near-interface Ga dangling bond backed by three N, SiO₂ on GaN(11̄00), 0.7 Å into the GaN from interface 2, total charge 0, reaction: Ga• + HF → Ga-F + H
functional: LC-ωPBE
remark: one path at one site in one model; an end point may not be fully relaxed; not checked against measurements
initial-state energy on the reaction path, measured from the bare neutral dangling bond and isolated HF: 0.07 eV
ΔEFS vs. DB⁰ + HF(g): 0.71 eV
reaction energy referenced to isolated reactants, with the products fully separated: 0.58 eV

bare rutile GeO2(110), ordered monolayer of the alcohol C12H26O (R-OH → RO* + H*, R = dodecyl, H* on a surface anion), 4.2 molecules per nm², 3 per cell
functional: rev-vdW-DF2
remark: not checked against measurements; sensitive to the slab's thickness; protons moved, so the layer isn't quite the equation's product
average reaction energy per adsorbate (uncoated surface and gas as reference, negative = favourable): -2.21 eV
reaction energy per unit area relative to the uncoated surface and gas-phase molecules (negative = favorable): -9.3 eV/nm²